First-principles data

crystal, symmetry, system, theory, result
SiGe4, R-3m, at 3 GPa, GFN1-xTB (tight binding), cell volume per atom 22.9 Å3/atom
MgSO, "Imm2, No. 44", -, DSH, calculated band-gap energy 2.81 eV
Cd5HgS5Te, "P3m1, No. 156", pressurized to 2 GPa, r2SCAN, cell volume per atom 26.2 Å3/atom
double perovskite Cs2AgAsCl6, "Fm-3m, No. 225", -, PBEsol, "lowest zone-centre optic mode frequency (negative when imaginary) 47.48 cm^-1; relative permittivity εr (electronic contribution, averaged over directions) 5.332; direction-averaged n(0) 2.309; Δn (ne − no) 0.000"
Ba2SrAl2SnO9, "P-3m1, No. 164", biaxially strained by +2.25% in the (0001) plane, r2SCAN, relative change in the (0001) interplanar spacing -1.375 %
SrNiGa6, "P4/mmm, No. 123", -, r2SCAN, density of electronic states g(E) within roughly 0.2 eV on either side of the Fermi level 0.269 states/eV per atom; arithmetic mean of the Voigt and Reuss shear moduli 45.43 GPa; Hill Young's modulus EH 113.4 GPa; elastic tensor component C11 142.2 GPa; elastic tensor component C12 25.53 GPa; elastic tensor component C13 49.23 GPa
NbSe2Cl2, -, "sheet, -1% in-plane uniaxial strain perpendicular to the shortest lattice vector", HSE12, conduction band minimum below the vacuum level 3.63 eV
Sn3Mg2Se2Te3, "Immm, No. 71", biaxially strained by +1.5% in the (001) plane, PET-MAD-S 1.6 (machine-learned potential), strain-induced change in total energy 3.284 meV atom⁻¹; avg. in-plane stress (+ = tension) 1.229 GPa
LaRu2Zn2C, P4/mmm, -, PBEsol+DMFT, calculated band-gap energy 0.00 eV
Li5SbO4, "C2/m, No. 12", -, WC, density of electronic states g(E) within roughly 0.2 eV on either side of the Fermi level 0.303 states/eV per atom
zinc orthovanadate (Zn3V2O8), "R-3m, No. 166", -, PBEsol+DMFT, maximum PM-phase persistent d-shell moment 0.054 μ_B; largest instantaneous d-shell moment m_inst 1.480 μ_B
Pd2AlSn, "P21/c, No. 14", -2.4% [001] uniaxial strain, r2SCAN+D3(BJ)-ATM, density of electronic states g(E) within roughly 0.4 eV on either side of the Fermi level 0.253 states/eV per atom; uniaxial tensile stress (negative in compression) -2.595 GPa
TiRhCoCu, "F-43m, No. 216", -, r2SCAN, E_form -0.31 eV per atom
LuYO4, "Cm, No. 8", -, r2SCAN, "calculated direct gap Eg,dir 4.265 eV"
Zr3IrCoNiAl3, "P-6, No. 174", biaxially strained by +1.2% in the (0001) plane, r2SCAN, relative change in the (0001) interplanar spacing -1.703 %
TiMnIrNi, P42/mmc, on the lattice of TiMnIrRu, PET-OMat-S (machine-learned potential), arithmetic mean of the Voigt and Reuss shear moduli 27.28 GPa; Hill Young's modulus EH 75.82 GPa; elastic tensor component C11 233.8 GPa; elastic tensor component C12 61.94 GPa; elastic tensor component C13 159.8 GPa; elastic tensor component C33 173.6 GPa